## AlCuPt₂W₂ (space group P2₁/m), (001)-plane biaxial strain: -1%
PBEsol results
DOS near E_F (about ±0.4 eV): 0.510 states/eV per atom
strain energy: 3.050 meV per atom
direction-averaged in-plane stress σ_ip (positive for tension): -3.654 GPa

## C₄H₆O₂ (space group P2₁/c), under 1.5 GPa pressure
rMS-RPBEl results
calculated bandgap energy: 5.34 eV